DFT results

GaAlPSb [R3m, rhombohedral] was studied in PET-OMat-S (machine-learned potential), where its Voigt–Reuss–Hill shear modulus equals 30.99 GPa, its Young's modulus (Voigt–Reuss–Hill average) equals 78.50 GPa, its c11 equals 97.92 GPa, its c12 equals 33.13 GPa, its c13 equals 31.30 GPa and its c33 equals 118.3 GPa.